| Compound | Space group | Case | Theory | Remark | Result |
|---|---|---|---|---|---|
| LaZnGa2 | P4/mmm | - | WC | - | density of states within about 0.2 eV of the Fermi energy 0.497 states/eV per atom; avg. Fermi velocity vF 5.381 10⁵ m/s |
| GaAl3PAs3 | Cm | -0.5% biaxial strain in the (010) plane | PBEsol | - | strain energy 0.539 meV atom⁻¹; mean in-plane normal stress in the tension-positive convention -0.781 GPa |
| delafossite LaCuO2 | R-3m | - | HSE06 | - | theoretical smallest direct gap 4.015 eV |
| intermetallic ZrZnCuIn | F4̄3m | - | rev-vdW-DF2 | - | volume per atom 17.4 Å^3/atom |
| Na₄BaP₂ (sodium barium phosphide) | R3̄m | - | HSE06 | - | volume per atom 25.3 Å^3/atom |
| NaRa2O6Br | Fm-3m | on the lattice of NaRa2O6I | r2SCAN | - | mean nearest-neighbour distance 2.118 Å; average of the 6 shortest interatomic distances from the Br site 1.816 Å |
| MgVO3 | Cmcm | - | PBEsol | - | formation energy per atom -2.57 eV per atom |
| Y₂AlGaO₆ (yttrium aluminum gallium oxide) | P2₁/c | - | LDA | - | electron effective mass m* 0.50 m_e |
| KBr₂ (potassium bromide) | C2/m | - | HSE06 | - | volume per atom 42.4 Å^3/atom |
| In2Ga2TeS5 | Cm | - | rVV10 | - | K0 35 GPa |
| intermetallic AlZr₂Ti | P4/mmm | - | N12-SX | - | density of states within about 0.2 eV of the Fermi energy 0.774 states/eV per atom; avg. Fermi velocity vF 4.436 10⁵ m/s |
| PbSi5 | C2/m | -1.2% biaxial strain in the (001) plane | B3PW91 | - | theoretical smallest direct gap 0.931 eV |
| L21 GaIr₂Mn | - | - | r2SCAN | without LO-TO splitting | highest-frequency Γ mode without LO–TO splitting 255 cm^-1 |
| BeMg3S2Te2 | R3m | - | PBEsol | - | electron effective mass m* 0.24 m_e |
| Sn4SSe2Te | R3m | - | PET-OMAD-S (machine-learned potential) | - | K0 52 GPa |
| gallium monosulfide | R3̄m | shear strain of +3.38% between the [11̄00] and [0001] directions | rev-vdW-DF2 | - | strain energy 0.675 meV atom⁻¹; shear component of the stress tensor 0.270 GPa |